Computed values

Q: What does VASP (PBE) give for Ag/Ag(100) at +2% strain, 250 K and 0.1 ML/s?
A: The descent barrier is 0.600 eV, the log10 of the islands per cm² is 12.78, the seed left bare at 1 ML is 30.4 % and the atoms swapped into the seed is 0.0 %.

Task: estimate the VASP (PBE) result for Ag on Pd(100) (substrate temperature 290 K, deposition rate 0.5 ML/s).
Answer: descent barrier 0.469 eV, log10 of the islands per cm² 12.78, seed left bare at 1 ML 19.7 % and atoms swapped into the seed 0.0 %

Task: estimate the DFT (PBE) result for Al on Al(100), at 230 K and 100 ML/s.
Answer: descent barrier 0.416 eV